a single Co adatom on Cu(111) with Ge in a quarter of its top layer / r2SCAN+rVV10 (remark: not checked against measurements; the added element's arrangement is assumed) / hopping barrier along the easiest diffusion direction 0.063 eV
isolated Mo adatom on Ag(111) under 1.5% biaxial tensile strain / r2SCAN+rVV10 (remark: not checked against measurements) / hopping barrier along the easiest diffusion direction 0.037 eV
isolated Zn adatom on Cl-covered Si(111) (Cl bound 1:1 to the top-layer Si atoms) / rev-vdW-DF2 (remark: the same calculation in r2SCAN+rVV10 missed its lab check on barriers; a barrier under about 0.01 eV isn't resolved) / hopping barrier along the easiest diffusion direction 0.007 eV